Calculated properties

BuNH2 adsorbed on amorphous HfO2 with 6.7 OH per nm², molecular adsorption, coverage 0.84 nm⁻² / r2SCAN+rVV10 (remark: one small patch, and a learned potential made the glass) / length of the shortest adsorbate-to-surface N-Hf bond: 2.44 Å / largest change in carbon-nitrogen bond length on adsorption: 0.014 Å / maximum change in C–C bond length upon adsorption: -0.010 Å